Simulation summary

We ran ωB97X-D3(BJ) on the reactant complex of the gas-phase ligand exchange Pt(CH3)2(cod) + AlI3 → Pt(CH3)(cod)I + Al(CH3)I2 (singlet; cod: 1,5-cyclooctadiene) and found that its Pt-C distance (bond that the reaction breaks) is 2.05 Å, its Pt-C Mayer bond order (bond that the reaction breaks) is 0.94, its Al-I distance (bond that the reaction breaks) is 2.51 Å, its Al-I Mayer bond order (bond that the reaction breaks) is 0.99, its Pt-I distance (bond that the reaction forms) is 3.90 Å and its Pt-I Mayer bond order (bond that the reaction forms) is 0.07.
When the gas-phase ligand exchange Pt(MeCp)(CH3)3 + Al(C2H5)3 → Pt(C2H5)(MeCp)(CH3)2 + Al(C2H5)2(CH3) is calculated with ωB97X-D3(BJ), the Pt-C distance (new bond in the first product) is 2.05 Å, the Pt-C Mayer bond order (new bond in the first product) is 0.92, the Hirshfeld charge on the Pt in the first product is 0.49 e, the Al-C distance (new bond in the second product) is 1.96 Å, the Al-C Mayer bond order (new bond in the second product) is 1.08 and the Hirshfeld charge on the Al in the second product is 0.58 e.